First-principles data

Within DFT-r2SCAN, LaRuSn (Pnma) is found to have a mean La Bader volume of 22.2 Å3, a mean Ru Bader volume of 23.6 Å3 and a mean Sn Bader volume of 23.8 Å3.
Ta2Ni9Zn (P4/mmm) was studied in DFT-r2SCAN, where its mean Ta Bader volume equals 12.3 Å3, its mean Ni Bader volume equals 11.6 Å3 and its mean Zn Bader volume equals 10.8 Å3.
Within DFT-r2SCAN, Hf2ZrN4 (Cmcm) is found to have a mean Hf Bader volume of 10.2 Å3, a mean Zr Bader volume of 11.0 Å3 and a mean N Bader volume of 13.1 Å3.
Y6Mg23Sn (Fm-3m) was studied in DFT-r2SCAN, where its mean Y Bader volume equals 21.6 Å3, its mean Mg Bader volume equals 24.6 Å3 and its mean Sn Bader volume equals 44.4 Å3.